First-principles data

| compound | space group | case | method | remark | result |
|---|---|---|---|---|---|
| scandium indium oxide Sc₄In₂O₉ | P3̄c1, trigonal | - | Meep, on r2SCAN with the gap of HSE06 | - | flat-lens zone efficiency η under 532 nm illumination 27.9 % |
| manganese cobalt germanide Mn₆Co₅Ge | Cmmm, orthorhombic | - | DFT (r2SCAN) | - | net magnetic moment μ 2.2 μ_B/atom |
| double perovskite barium zinc tungstate | - | - | r2SCANh | - | high-frequency relative permittivity 4.37; min. optical phonon freq. (Γ point) 122 1/cm; frequency of the highest optical mode at the Γ point (LO–TO splitting included) 831 1/cm |
| lanthanum lead oxide La₃PbO | Pm3̄m, cubic | - | DFT (r2SCAN) | - | net magnetic moment μ 0.0 μ_B/atom |
| 1T-zirconium ditelluride | P3̄m1, trigonal | - | r2SCAN+D4 | - | net magnetic moment μ 0.0 μ_B/atom |
| B1 neodymium antimonide | - | - | phonons alone in PBEsol, at 300 K | - | electron mean free path at 300 K 26.7 nm |
| Pd2Se3 | Pbcn | (100) surface | r2SCAN+rVV10 | - | workfunction 5.3 eV |
| calcium titanium nitride Ca₄TiN₄ | P1̄, triclinic | - | HSE06, on the structure from r2SCAN | - | electronic contribution to the relative permittivity at the HSE06 level 5.26 |
| Ba₃LaTl₄ intermetallic | P4/mmm, tetragonal | (104) face | DFT (r2SCAN) | - | workfunction 2.9 eV |
| Na2Pt3Al9 | Cmcm | - | DFT (r2SCAN) | - | r2SCAN electron-phonon resistivity at 300 K in the lowest-resistivity direction 22.14 μΩ-cm |
| strontium tin oxide SrSn₃O₄ | P6̄2c, hexagonal | - | HSEsol | without LO-TO splitting | highest phonon wavenumber at q = 0 (without LO–TO splitting) 671 1/cm |
| rubidium barium oxide Rb₂BaO₂ | P2₁/c, monoclinic | - | PBE0 | - | high-frequency relative permittivity 3.00; min. optical phonon freq. (Γ point) 18 1/cm; frequency of the highest optical mode at the Γ point (LO–TO splitting included) 449 1/cm |
| ZnAl₂ intermetallic | P3̄m1, trigonal | - | DFT (r2SCAN) | - | net magnetic moment μ 0.0 μ_B/atom |
| iron rhodium selenide FeRh₂Se₄ | C2/m, monoclinic | - | Boltzmann equation in r2SCAN | without scattering by spins | max-to-min anisotropy ratio of the phonon thermal conductivity at 300 K from r²SCAN BTE calculations 2.91; lowest directional κL at 300 K (r2SCAN, phonon BTE) 1.39 W/(m K); isotropic average of the lattice thermal conductivity tensor at 300 K (Boltzmann transport, r2SCAN meta-GGA) 2.96 W/(m K) |
| CuGa₃ intermetallic | Immm, orthorhombic | - | anisotropic Eliashberg theory in r2SCAN | - | anisotropic Eliashberg Tc (r2SCAN) 2.2 K |
| radium phosphide RaP₈ | P1̄, triclinic | - | DFT (r2SCAN) | - | formation energy from the elements -0.4 eV atom⁻¹ |
| Mn₃Fe₂ intermetallic | R3̄m, rhombohedral | u: 5.7, double counting: fixed, bands: r2scan, kelvin: 600 | r2SCAN+DMFT at 600 K with U = 5.7 eV and a fixed double counting | - | relative change in resistivity for a tenfold reduction in the assumed scattering rate 4 %; thermoelectric power factor S²σ of the paramagnetic phase at 600 K from DMFT 0.0 μW/(cm K²); electronic thermal conductivity κe in the paramagnetic state at 600 K from DMFT 13.3 W/(m K) |
| BaAu5 | P6/mmm | - | r2SCAN+rVV10 | - | bulk modulus B 101 GPa |
| lithium lanthanum selenide LiLa₃Se₄ | Cmmm, orthorhombic | - | r2SCAN+rVV10 | - | formation energy from the elements -2.1 eV atom⁻¹ |
| iron diboride | Pnma, orthorhombic | (110) face, no spin | DFT (PBEsol) | - | surface formation energy 3.2 J m-2 |
| Ca₂Zn₇Ga intermetallic | Amm2, orthorhombic | spin-orbit: if heavy | DFT (r2SCAN) | - | r2SCAN resistivity of a square wire of width 8 nm at 300 K, including any spin-orbit correction 35.7 μΩ-cm |
| manganese rhodium antimonide MnRhSb₆ | C2/m, monoclinic | - | DFT (r2SCAN) | - | net magnetic moment μ 0.0 μ_B/atom |
| ZnAlON | P3m1, trigonal | - | DFT (r2SCAN) | - | shear modulus 86 GPa; Young's modulus of elasticity 222 GPa |
| GaSe | P-6m2 | - | r2SCAN+rVV10 | - | shear modulus 20 GPa; Young's modulus of elasticity 49 GPa |